Crystal, Symmetry, System, Functional, Remark, Result
SiO2, Ibam, "point defect Ir_{Si} (site 1 of 2), 8.33% Ir-doped", LAK, -, total spin moment ms of the cell 1 Bohr magnetons; largest local magnetic moment (spin contribution) 0.659 Bohr magnetons
indium aluminum phosphide (In4Al3P7), R3m, "neutral point defect V_{In} (site 4 of 4), 42-atom host supercell", DFT-LDA, doubtful, total spin moment ms of the cell 0.999 Bohr magnetons
Li2BF5, Fddd, "Zn substituting for B, 1 in 4", SOGGA, "doubtful: the moment doesn't fit the electron count, so bands are partly filled on this k-mesh", total spin moment ms of the cell 0.887 Bohr magnetons; largest local magnetic moment (spin contribution) 0.174 Bohr magnetons
barium titanium lead oxide (Ba3Ti2PbO9), Amm2, "neutral point defect V_{Ti}, 30-atom host supercell", DFT (PBEsol), -, total spin moment ms of the cell 4 Bohr magnetons; largest local magnetic moment (spin contribution) 0.739 Bohr magnetons
2H-MoS2, P6_3/mmc, "point defect Y_{Mo}, 1 out of 8", DD-RSH-CAM, "doubtful: the moment doesn't fit the electron count, so bands are partly filled on this k-mesh", total spin moment ms of the cell 2.5 Bohr magnetons; largest local magnetic moment (spin contribution) 0.695 Bohr magnetons
francium nickel chloride (Fr2NiCl6), Fm-3m, "neutral point defect V_{Cl}, 36-atom host supercell", r2SCAN meta-GGA, -, total spin moment ms of the cell 1 Bohr magnetons; largest local magnetic moment (spin contribution) 0.849 Bohr magnetons
tantalum tungsten rhenium sulfide (TaWReS6), -, "point defect Cl_{S} (next to 1 Re and 2 W) in a sheet, 1 out of 30", TM, -, total spin moment ms of the cell 1 Bohr magnetons; largest local magnetic moment (spin contribution) 0.668 Bohr magnetons
titanium gallium fluoride (TiGaF6), R-3, "neutral point defect V_{Ti}, 32-atom host supercell", HSE06 hybrid DFT, -, total spin moment ms of the cell 0.000 Bohr magnetons; largest local magnetic moment (spin contribution) 0.000 Bohr magnetons
akimotoite (MgSiO3), R-3, "Fe substituting for Si, 25% Fe", r2SCAN meta-GGA, "doubtful: the run may have ended in a false, metastable or unconverged electronic or spin state", total spin moment ms of the cell 4 Bohr magnetons; largest local magnetic moment (spin contribution) 3.363 Bohr magnetons
cesium lithium hafnium selenide (Cs2Li2HfSe4), C222, "point defect Ba_{Cs}, 1 out of 8", DFT (PBEsol), "doubtful: the moment doesn't fit the electron count, so bands are partly filled on this k-mesh", total spin moment ms of the cell 0.554 Bohr magnetons; largest local magnetic moment (spin contribution) 0.084 Bohr magnetons
SrTiF6, Fm-3m, "Bi substituting for Ti, 1 in 4", EV93, -, total spin moment ms of the cell 1 Bohr magnetons; largest local magnetic moment (spin contribution) 0.267 Bohr magnetons
RaHfO3, Pm-3m, "neutral O interstitial, 35-atom cell", r2SCAN meta-GGA, -, total spin moment ms of the cell 2 Bohr magnetons; largest local magnetic moment (spin contribution) 1.094 Bohr magnetons
lanthanum yttrium lutetium oxide (La2YLuO6), P2_1/c, "point defect Mg_{Lu}, 1 out of 4", r²SCAN+rVV10, -, total spin moment ms of the cell 0.954 Bohr magnetons; largest local magnetic moment (spin contribution) 0.079 Bohr magnetons
B3 BeTe, -, "point defect Ru_{Be}, 1 out of 27", r2SCAN meta-GGA, -, total spin moment ms of the cell 2 Bohr magnetons; largest local magnetic moment (spin contribution) 1.390 Bohr magnetons
cubic ScN, -, "point defect Re_{Sc}, 1 out of 16", DFT-LDA, -, total spin moment ms of the cell 1.997 Bohr magnetons; largest local magnetic moment (spin contribution) 1.054 Bohr magnetons
calciotantite (CaTa4O11), -, "point defect P_{O} (site 3 of 3), 1 out of 22", r2SCAN meta-GGA, -, total spin moment ms of the cell 1 Bohr magnetons; largest local magnetic moment (spin contribution) 0.533 Bohr magnetons